DFT results

## m-HfO2, vacancy–Sc complex (V_O–Sc_Hf), on the O site with 3 Hf neighbours at a mean 2.08 Å, net spin 1 μB at charge +2 and 0 μB at charge +1
HISS results
remark: such values missed their lab check
energy of the effective phonon mode at charge +2, 1D configuration coordinate for the +2/+1 transition: 29 meV
structural relaxation energy of the q = +1 state from the atomic positions of the q = +2 state: 1.61 eV
dimensionless Huang–Rhys coupling constant S for the defect relaxing in charge state +1 from its charge +2 geometry: 44
energy of the effective phonon mode at charge +1, 1D configuration coordinate for the +2/+1 transition: 33 meV
luminescence band width at 0 K for capture of an electron by the defect with charge +2: 0.60 eV